Calculated properties

A neutral As atom on Si's site in clean Si(001)-2x1, Ge top layer (A = 2.36 nm² per surface cell) was studied in r2SCAN+rVV10, where its ⟨d(As–host)⟩ for As in atomic layer 2 equals 2.46 Å, its mean length of the As atom's bonds to the host (in the third atomic layer (between the dimer rows)) equals 2.44 Å, its mean length of the As atom's bonds to the host (in the third atomic layer (under a dimer row)) equals 2.40 Å, its mean length of the As atom's bonds to the host (in the fourth atomic layer (between the dimer rows)) equals 2.44 Å, its mean length of the As atom's bonds to the host (in the fourth atomic layer (under a dimer row)) equals 2.41 Å and its average bond length between an As atom in the sixth atomic layer and its host neighbors equals 2.42 Å.
Within r2SCAN+rVV10, a neutral As atom on Si's site in H-covered Si(111) (1.15 nm² cell) is found to have an avg. As-host bond length (top atomic layer) of 2.41 Å, a ⟨d(As–host)⟩ for As in atomic layer 2 of 2.40 Å, a mean As–host bond distance with As in the 3rd atomic layer of 2.42 Å, a mean length of the As atom's bonds to the host (in the fourth atomic layer) of 2.42 Å, a mean length of the As atom's bonds to the host (in the eighth atomic layer) of 2.42 Å and a mean length of the As atom's bonds to the host (in the top atomic layer, without that site's H) of 2.40 Å.
Within r2SCAN+rVV10, a neutral As atom on N's site in clean GaN(0001)-2×2 with Ga adatoms (1.05 nm² cell) (remark: includes a rearrangement of the surface) is found to have a mean length of the As atom's bonds to the host (in the fourth atomic layer) of 2.39 Å.
Within r2SCAN+rVV10, a neutral As atom on Si's site in clean Si(001)-2x1, Sb top layer (A = 2.36 nm² per surface cell) is found to have a ⟨d(As–host)⟩ for As in atomic layer 2 of 2.57 Å, a mean length of the As atom's bonds to the host (in the third atomic layer (between the dimer rows)) of 2.45 Å, a mean length of the As atom's bonds to the host (in the fourth atomic layer (between the dimer rows)) of 2.45 Å, a mean length of the As atom's bonds to the host (in the fourth atomic layer (under a dimer row)) of 2.41 Å, an average bond length between an As atom in the sixth atomic layer and its host neighbors of 2.43 Å and a mean length of the As atom's bonds to the host (in the ninth atomic layer) of 2.43 Å.
The reaction As (adatom) + Ge (top layer) → As (top layer) + Ge (adatom) (incorporation of an adatom) on clean Ge(001)-2x1 (A = 2.56 nm² per surface cell) was studied in r2SCAN+rVV10, where its mean As–host bond length (As as an adatom) equals 2.48 Å and its average As–substrate bond length for As incorporated in the top layer equals 2.50 Å.